Simulation summary

Ca,Nb-codoped polar orthorhombic ZrO2 (Pca2₁) with 3.12% Ca and 6.25% Nb on the cation sites, unstressed, disorder represented by a single Zr29Nb2CaO64 quasirandom cell by DFT (PBEsol) (remark: not checked against measurements) => calculated band gap (counting any defect levels) 3.14 eV
vacancy-compensated Nd-doped ZrO2 (monoclinic, P21/c) with 6.25% Nd on cation sites and 1.56% vacancies on O sites, lattice-matched to the polar phase's (001) plane under +2% biaxial strain, own minimum-energy orientation, cation disorder from a single Zr30Nd2O63 SQS by HSE06 on r²SCAN+rVV10 geometries (remark: not checked against measurements; 4f levels left out) => calculated band gap (counting any defect levels) 4.90 eV